{"formula": "Cu2Te3 (copper telluride)", "sg": "C2/m", "xc": "r²SCAN", "mean screening shift of Te 3d5/2 [eV]": 0.01}